Within r2SCAN+rVV10, CaZrNi2Bi2 (I-42d) is found to have a cell volume per atom of 21.1 Å3/atom.
S3O8 (P1) (gap: HSE06, wavelength: 589, thickness: 500) was studied in r2SCAN+rVV10 with independent particles and HSE06's gap, where absorption reaches 1 per μm (remark: by direct transitions alone, 0.17 eV above the indirect gap), where its optical absorption edge taken at α = 1 μm⁻¹ equals 6.55 eV.